First-principles data

compound	space group	system	method	density of states N(E) averaged over approximately E_F ± 0.4 eV [states/eV per atom]
Pt5Ge	C2/m, #12	neutral point defect V_Pt (next to 2 Ge and 10 Pt), 36-atom supercell	DFT (PBEsol)	0.787